{"formula": "gaseous B(OMe)2", "case": "name: dimethoxoboron", "xc": "ωB97M-V//ωB97X-D3(BJ)", "B 2s contribution to the orbital occupied by the extra electron at the optimized anion geometry [%]": 38, "B 2p contribution to the orbital occupied by the extra electron at the optimized anion geometry [%]": 31, "O 2p contribution to the orbital occupied by the extra electron at the optimized anion geometry [%]": 10, "residual weight of the relaxed anion's extra-electron orbital after projecting out the occupied free-atom shells [%]": 14, "r.m.s. radius of the attached electron's orbital in the geometry-optimised anion [Å]": 1.8}